First-principles data

| Crystal | System | Method | Remark | q_stable (EF = E_VBM of bixbyite In2O3) [e] | Ground-state defect charge q for εF at the conduction-band minimum of In2O3 (bixbyite) [e] |
|---|---|---|---|---|---|
| vacant O site with hydrogen introduced, located close to where amorphous Al2O3 meets the (001) face of bixbyite In2O3 | 0.0 Å from interface 1, on the bixbyite In2O3 side | TASK | one site in one model; shallow levels aren't counted; the passivant doesn't stay bonded at the defect; a nearby site is lower; a lower state of another sort isn't counted | 3 | 1 |